Simulation summary

Compound, Space group, Case, Theory, Remark, Highest Γ-point phonon frequency [cm-1]
InAl₄Sb₅ (indium aluminum antimonide), R3m, -, PET-OMAD-S (machine-learned potential), without LO-TO splitting, 325
Mg₂SSe, P3m1, "ε_[0001] = +2%, uniaxial", DFT (PBEsol), without LO-TO splitting, 327